Simulation summary

LaPt₂In (space group P6₃/mmc), (0001) facet, terminated by half a layer of In, with Pt beneath / DFT (r2SCAN) / directionally averaged tensile surface stress: 0.4 N/m
Ba₃Ga₄Si₂ (space group C2/m), (201̄) facet, Ba-terminated, with Ga beneath / DFT (r2SCAN) / workfunction: 2.46 eV
GeO2, N migration by the interstitial mechanism, rutile, charge -1 / DFT (r2SCAN) (remark: this method missed its lab check) / three-dimensional diffusion barrier: 2.11 eV
cubic lanthanum oxide, vacancy on the O sublattice / r2SCAN with HSE06 band edges / number of unpaired electrons in the +2 charge state: 0.00 / number of unpaired electrons in the +1 charge state: 1 / number of unpaired electrons in the 0 charge state: 0.00 / number of unpaired electrons in the -1 charge state: 1